Formula  Symmetry  Theory  Formation energy [eV per atom]
tetragonal LiCdPTe₄  I4̄, no. 82  PBEsol  -0.17